Within HSE06@PBE, a nanosheet of cadmium chloride (CdCl₂) (R-3m) (1 layer thick) is found to have an electron affinity of 3.65 eV.

Within HSE06@PBE, the (11-20) surface of Ca2NCl (R-3m) (10.9 Å film) is found to have an electron affinity of 1.44 eV.

O_N in Ga₂NP (P-4m2) (substituted fraction x = 1/8) was studied in DFT (PBE), where its substitution energy equals -1.95 eV.

Hf3Zr2SnO2 (C2) was studied in SCAN, where its density of states within about 0.4 eV of the Fermi level equals 0.554 states/eV per atom.

The (010) surface plane of ordered Ge₀.₅Si₀.₅O₂ (P2₁/c) (d_slab = 6.5 Å) was studied in vdW-DF-cx, where its ionization potential equals 8.63 eV.

A nanosheet of SnGePCl (Pmn2₁) (thickness of 2 layers) was studied in PBE+D2, where its ionization potential equals 5.56 eV.

Within DFT (PBE), the (100) surface of PtNiSi2 (Pmn21) (5.3 Å film) is found to have a work function of 4.68 eV.

The (11-20) surface of In2Ga2PAs3 (R3m) (4.1 Å film) was studied in DFT (LDA), where its mean distance to the nearest neighbour equals 2.398 Å, its distance between the film's outermost nuclei equals 2.818 Å and its shortest distance between two atoms equals 2.270 Å.

Ru_Ta (site 4 of 4) in NbTa₅N₆ (Cm) (substituted fraction x = 1/10) was studied in DFT (PBE) (remark: doubtful: it includes the strain energy of another functional's geometry), where its substitution energy equals 4.27 eV.

Within PET-MAD-S 1.6 (machine-learned potential), the (11-20) surface plane of WC-type niobium nitride (d_slab = 4.4 Å) is found to have a surface energy of 3.22 J/m².

The (110) surface plane of NbTi₂N₃ (I4/mmm) (d_slab = 4.3 Å) was studied in DFT (PBEsol), where its mean distance to the nearest neighbour equals 2.084 Å, its distance between the film's outermost nuclei equals 2.398 Å and its shortest distance between two atoms equals 2.051 Å.

MnCs₂H₃F₃ (Fmm2) was studied in DFT (PBEsol) (remark: doubtful: the cell and its end members may not have kept one structure), where its energy of mixing from Cs2MnF6 and Cs2MnH6 in the Fm-3m structure equals -27.12 meV/atom.

Within DFT (LDA), V_O⁰ in beta-H₂CdO₂ ((0001) biaxial strain ε = -1.6% (indexed on the ordered crystal's axes), 45 atoms per cell, elemental reference states) (remark: doubtful: it includes the strain energy of another functional's geometry) is found to have a defect formation energy of 3.72 eV.

Fe substituting for Ir in Sr3CdIrO6 (R-3c) (1 in 4) was studied in DFT (r2SCAN) (remark: doubtful: it includes the strain energy of another functional's geometry), where its substitution energy equals -1.57 eV.

GaAl₄P₃As₂ (Cm) was studied in DFT (LDA), where its calculated band gap equals 1.19 eV.

V_As⁰ (next to 4 In) in ordered In₀.₅Ga₀.₅As (P3m1) (32-atom supercell, referenced to the pure elements) was studied in PET-OMat-S+D3(BJ) (machine-learned potential), where its defect formation energy equals 1.89 eV.